Computed values

bare a-Al2O3, surface Al atom (bonded to 3 O, and to S of the adsorbate; 0.2 Å below the adsorbate-free surface's top heavy atom) beside intact adsorbed H2S, coverage 0.90 per nm² by r2SCAN ΔSCF on r2SCAN+rVV10 geometries (remark: its lab check passed, but had no case like this; one small patch, and a learned potential made the glass; at best metastable, as a reacted form is lower) → Al 2p3/2 binding energy shift relative to the substrate peak -0.56 eV, initial-state term of ΔEB(Al 2p3/2) relative to the substrate line -0.79 eV, core-hole screening contribution to the Al 2p3/2 BE shift relative to the substrate signal 0.23 eV
bare, unpassivated (110) RuAl, surface Al atom (bonded to 6 Ru and 4 Al, and to Cl of the adsorbate; level with the adsorbate-free surface's top heavy atom) beside reacted TiCl4 (split into Cl3Ti (on Al and Ru) and Cl (on Al and Ru)), coverage 1.00 per nm² by RPBE ΔSCF on r2SCAN+rVV10 geometries (remark: its lab check passed, but had no case like this; other products may be lower) → Al 2p3/2 binding energy shift relative to the substrate peak 0.77 eV
bare, unpassivated (110) NiAl, surface Al atom (bonded to 6 Ni and 4 Al, and to Br of the adsorbate; 0.1 Å above the adsorbate-free surface's top heavy atom; one of 2 alike) beside reacted SiBr4 (split into Br3Si (on Al and Ni) and Br (on Al and Ni)), coverage 1.08 per nm² by RPBE ΔSCF on r2SCAN+rVV10 geometries (remark: its lab check passed, but had no case like this; other products may be lower) → Al 2p3/2 binding energy shift relative to the substrate peak 0.32 eV